First-principles data

NaLiB12C2 (space group Pm)
functional: PBEsol
transverse speed of sound in a polycrystal: 8.570 km/s
elastic Debye temperature: 1420 K

BSi$_{2}$P (space group I$\bar{4}$2d)
functional: mBEEF
volume: 15.0 Å³/atom

Nb$_{6}$GaGe (space group Pm$\bar{3}$)
functional: PBEsol
density of states within about 0.4 eV of the Fermi level: 1.167 states/eV per atom
energy of mixing from Nb3Ge and Nb3Ga in the Pm-3n structure: -0.907 meV/atom

TaMo3CN (space group Imm2)
functional: MACE-MPA-0 (machine-learned potential)
volume: 12.6 Å³/atom

CuInTe$_{2}$ (100) (space group Pmn2$_{1}$), 11.0 Å slab
functional: HISS+SOC
ionization energy: 5.25 eV

Cu$_{3}$In (space group I4/mmm)
functional: r²SCAN+SOC
density of states within about 0.2 eV of the Fermi level: 0.262 states/eV per atom

ordered Ge$_{0.5}$Si$_{0.5}$O$_{2}$ (001) (space group P$\bar{4}$2$_{1}$m), 5.6 Å slab
functional: PBEsol
ionization energy: 8.02 eV

HfTa3C4 (space group Cmmm), neutral Ta vacancy (site 1 of 2), 32-atom cell, from the pure elements
functional: r2SCAN
defect formation energy: 4.44 eV

Hf2Zr3C2N3 (space group I4/mmm), (001) surface, 11.4 Å film
functional: PBEsol
surface energy: 1.44 J/m2

Zn$_{3}$STe$_{2}$ (space group Imm2)
functional: Stillinger-Weber (force field)
shear modulus (Hill average): 31.93 GPa
Young's modulus (Hill average): 84.99 GPa
Poisson's ratio (Hill average): 0.331
longitudinal speed of sound in a polycrystal: 4.900 km/s
transverse speed of sound in a polycrystal: 2.464 km/s
elastic Debye temperature: 279.7 K

Ba$_{2}$NbO$_{4}$ (001) (space group I4/mmm), 6.6 Å slab
functional: PBEsol
work function: 2.09 eV

Zr$_{3}$ZnO (space group Cmcm)
functional: BEEF-vdW
remark: doubtful: it includes the strain energy of another functional's geometry
energy of formation: -1.21 eV/atom

Ta$_{3}$WN$_{4}$ (space group C2)
functional: PBEsol
energy of formation: -1.05 eV/atom

La$_{2}$Hf$_{3}$O$_{9}$ (space group I23), neutral vacancy on the Hf sublattice, 28 atoms/cell
functional: sX-LDA
calculated gap between filled and empty levels: 1.560 eV
net spin moment of the cell: 4 μB
largest spin moment on one atom: 0.859 μB

Hf$_{3}$InN (space group Cmcm), neutral vacancy on the Hf sublattice (14-fold site), 30 atoms/cell
functional: OFR2
density of states within about 0.4 eV of the Fermi level: 0.518 states/eV per atom

Cd$_{3}$S$_{2}$Te (11$\bar{2}$0) (space group P3m1), 8.5 Å slab
functional: r2SCAN
calculated smallest direct gap: 1.804 eV